Simulation summary

Formula; Case; Theory; Remark; Change in electron barrier height, ΔΦ_B,n (positive = higher EWF) [eV]
Ti_Ta substitution in the TiN(001)/amorphous Ta2O5/TiN(001) sandwich containing 5.2 extra O per nm²; mixed N/O site (1 N, 6 O), 2.6 Å from the electrode's outermost plane at interface 1, 8.6×10¹³ cm⁻²; HSE06; "one site in one model; only its sign was checked against measurements"; 0.17
substitutional Si at the Hf site in an amorphous HfO2 stack between TiN(001) electrodes; in a-HfO2, 3.1 Å from the outermost electrode plane of interface 1, 1N+5O coordination, 8.6×10¹³ cm⁻²; r2SCAN; "one site in one model; the defect moves or rebonds away from this site; includes a wider rearrangement of the stack; only its sign was checked against measurements"; -0.10